First-principles data

Within HSE06, the (11-20) surface of CdHg2ZnS4 (space group P3m1) (4.0 Å film) is found to have a mean distance to the nearest neighbour of 2.379 Å, a distance between the film's outermost nuclei of 2.519 Å and a shortest distance between two atoms of 2.259 Å.
Within HSE06, a (110) film of Hf5RuRh4 (about 9 Å thick, with Cu for the outermost Rh) is found to have a density of states within about 0.2 eV of the Fermi level of 0.758 states/eV per atom.
Within r2SCAN+rVV10, the (110) surface of BaSrAl2 (space group Cmcm) (13.1 Å film) is found to have a density of states within about 0.2 eV of the Fermi level of 0.903 states/eV per atom.
TaNbMo2Se8 (space group Cm) was studied in MS-B86bl (remark: doubtful: it includes the strain energy of another functional's geometry), where its formation energy equals -0.67 eV/atom.
Within HSE06, the (11-20) surface of Ca2BiS (space group R-3m, #166) (8.0 Å film) (remark: doubtful: it includes the strain energy of another functional's geometry) is found to have a surface energy of 0.67 J/m2.
Within vdW-DF2, an isolated sheet of NiRe2O8 (space group P-3m1, #164) (2 layers) is found to have a net magnetic moment of 0.18 μB/atom.
A neutral Ni-on-Fe antisite (Ni(Fe)) (site 2 of 2) in FePtNi2 (space group I4/mmm, #139) (48-atom cell) was studied in PBEsol, where its density of states within about 0.4 eV of the Fermi level equals 0.974 states/eV per atom, its spin polarisation near the Fermi level equals -46.82 %, its net spin moment of the cell equals 53.6 μB and its largest spin moment on one atom equals 3.026 μB.
Within HSE06, a neutral Hf vacancy (V(Hf)) in HfTaW2Si2 (space group Fmm2, #42) (36-atom cell, from the pure elements) (remark: doubtful: it includes the strain energy of another functional's geometry) is found to have a formation energy of 2.50 eV.